K1 N12 Zr11 in P-3m1, no. 164 was studied in r²SCAN, where its net moment equals 0.00 μB per atom.